DFT results

## CdHg<sub>2</sub>Te<sub>3</sub> (#164)
PET-OMat-S (machine-learned potential) results
remark: without LO-TO splitting
highest zone-center phonon frequency: 94 cm-1